DFT results

ordered Sr1.5Ca0.5IrAuIn4 (No. 8) | r2SCAN+SOC (remark: doubtful: it includes the strain energy of another functional's geometry) | formation enthalpy -0.59 eV per atom